Computed values

Cu5Ni4Sn3 in P3m1, at the lattice parameters of Ni4Cu5Al3 / hybrid DFT (HSE06) / density of electronic states g(E) within roughly 0.4 eV on either side of the Fermi level: 0.280 states/eV per atom
Y5P4S in Immm / DFT (r2SCAN) / minimum optical phonon frequency ω_min at the Γ point (imaginary modes negative): 96.59 cm⁻¹
beta-NaFeO2-type GeN2Zn, [001] axis strained uniaxially by +1% / DFT (r2SCAN) / electron band mass: 0.19 m₀
VCo2Ge in Fm-3m / HSE12s (remark: doubtful) / volume per atom: 13.2 Å³/atom
NbPb6V2 in C222 / optB88-vdW / net spin moment: 0.42 μ_B/atom
LaRuIrAsP in C2221 / DFT (r2SCAN) / formation energy: -1.00 eV per atom
PtSn2Te6 in P-3m1 / BEEF-vdW / volume per atom: 31.4 Å³/atom
LiPt in Pmmn / SCAN+rVV10 / formation energy: -0.49 eV per atom